Al at the Σ3 symmetric tilt boundary with (111) boundary plane and [1-10] tilt axis in fcc Ir, most stable site, one solute atom per 0.77 nm² by r2SCAN meta-GGA => shortest Al-Ir distance from the solute 2.71 Å, Bader charge of the Al solute 2.31 e, Voronoi volume of the Al solute 14.1 Å³